Simulation summary

monoclinic TbHoSi2O7 [C2, No. 5] by r²SCAN shifted to the HSE06 gap -> refractive index (589 nm, 3° from c) 1.70, index of refraction along b at a wavelength of 589 nm 1.74, RI at 589 nm (almost normal to the bc plane) 1.75
monoclinic rubidium copper cobalt chloride (RbCuCoCl4) [P21/m, No. 11] by r²SCAN+U+rVV10 shifted to the HSE06 gap -> index of refraction along b at a wavelength of 589 nm 1.74, refractive index along c* at a wavelength of 589 nm 1.75, RI at 589 nm (along a) 1.89
CaBiO3 [C2/c] by r²SCAN shifted to the HSE06 gap -> index of refraction along b at a wavelength of 589 nm 2.75, 589 nm refractive index along an indicatrix axis inclined at 40° to a 3.01, refractive index (589 nm, 20° from c) 3.05
monoclinic sodium lithium neptunium selenide (Na3LiNp2Se6) [C2/m, No. 12] by r²SCAN+rVV10 shifted to the HSE06 gap -> refractive index along c* at a wavelength of 589 nm 2.45, n(589 nm) at 22° from the b axis 2.71, 589 nm refractive index along an indicatrix axis inclined at 22° to a 2.76
triclinic HgAl2Te3S [P1, No. 1] by r²SCAN+rVV10 shifted to the HSE06 gap -> 589 nm refractive index along an indicatrix axis inclined at 46° to a 3.01, refractive index (589 nm, 28° from c) 3.07, 589 nm refractive index along an indicatrix axis inclined at 45° to a 3.46
HgRh(SO4)2 [P-1] by r²SCAN shifted to the HSE06 gap -> 589 nm refractive index along an indicatrix axis inclined at 47° to a 1.89, n(589 nm) at 30° from the b axis 2.11, refractive index (589 nm, 17° from c) 2.51
Sr2Fe2O5 [Fmmm] by r²SCAN+U shifted to the HSE06 gap -> RI at 589 nm (along a) 2.11, index of refraction along b at a wavelength of 589 nm 2.04, refractive index at 589 nm for light polarized along c 2.15
monoclinic manganese vanadium oxide (MnV4O12) [C2, No. 5] by r²SCAN+U shifted to the HSE06 gap -> refractive index (589 nm, 25° from c) 2.26, 589 nm refractive index along an indicatrix axis inclined at 44° to a 2.35, index of refraction along b at a wavelength of 589 nm 2.36
Li2CuPtO4 [P2/m] by r²SCAN shifted to the HSE06 gap -> 589 nm refractive index along an indicatrix axis inclined at 20° to a 2.16, refractive index (589 nm, 48° from c) 2.37, n(589 nm) at 4° from the b axis 2.43
monoclinic thallium scandium plutonium sulfide (Tl3Sc2PuS6) [C2/m, No. 12] by r²SCAN shifted to the HSE06 gap -> refractive index (589 nm, 29° from c) 2.90, n(589 nm) at 33° from the b axis 2.93, 589 nm refractive index along an indicatrix axis inclined at 56° to a 2.95
orthorhombic cesium sodium hafnium sulfide (CsNaHfS3) [Cmcm, No. 63] by r²SCAN+rVV10 shifted to the HSE06 gap -> RI at 589 nm (along a) 2.15, index of refraction along b at a wavelength of 589 nm 2.17, refractive index at 589 nm for light polarized along c 2.32
monoclinic MnAs2S4 [C2/m, No. 12] by r²SCAN+rVV10 shifted to the HSE06 gap -> refractive index along c* at a wavelength of 589 nm 3.23, index of refraction along b at a wavelength of 589 nm 3.63, RI at 589 nm (along a) 3.61
orthorhombic tin oxide (SnO) [Cmce, No. 64] by r²SCAN+rVV10 shifted to the HSE06 gap -> RI at 589 nm (along a) 3.14, index of refraction along b at a wavelength of 589 nm 2.98, refractive index at 589 nm for light polarized along c 2.65 [experiment: SnO (P4/nmm): refractive index = 2.78 (at 589 nm)]
triclinic C20H16Cl2N2O4Zn2 [P-1, No. 2] by r²SCAN+rVV10 shifted to the HSE06 gap -> refractive index (589 nm, 13° from c) 1.58, 589 nm refractive index along an indicatrix axis inclined at 38° to a 1.93, n(589 nm) at 44° from the b axis 1.94
monoclinic palladium sulfide (PdS2) [P21/c, No. 14] by r²SCAN+rVV10 shifted to the HSE06 gap -> RI (589 nm, ⊥ bc plane) 2.80, refractive index at 589 nm for light polarized along c 4.26, index of refraction along b at a wavelength of 589 nm 4.63
orthorhombic cerium ruthenium sulfide (CeRuS3) [Pnma, No. 62] by r²SCAN shifted to the HSE06 gap -> RI at 589 nm (along a) 3.33, index of refraction along b at a wavelength of 589 nm 3.08, refractive index at 589 nm for light polarized along c 2.82